Simulation summary

a CoNi$_4$(110) slab in #87 (3.9 Å thick) was studied in r2SCAN+SOC, where its net magnetic moment equals 1.1 μB/atom.

CoPt2Ni in Pmm2 was studied in HSEsol (remark: doubtful: the cells may be in different spin or electronic states, so their differences needn't come from the stated change), where its net magnetic moment equals 1.0 μB/atom.

Within HSE06, VSnS$_3$Se in #46 is found to have a net magnetic moment of 0.2 μB/atom.

A two-dimensional (2D) nanosheet of CoRe$_2$O$_8$ in #164 (2L) was studied in OFR2, where its net magnetic moment equals 0.3 μB/atom.

Within BEEF-vdW, Na2ReI6 in P-31m (remark: not the ground state) is found to have a net magnetic moment of 0.3 μB/atom.

Within mTASK, europium(II) molybdate in #88 is found to have a net magnetic moment of 1.2 μB/atom.

The (110) surface of Y3Co2Ni in P4/mmm (9.4 Å film) was studied in r2SCAN+rVV10, where its net magnetic moment equals 0.2 μB/atom.

a Ti$_2$Cu$_3$Al(010) slab in #65 (6.3 Å thick) was studied in r2SCAN, where its net magnetic moment equals 0.3 μB/atom.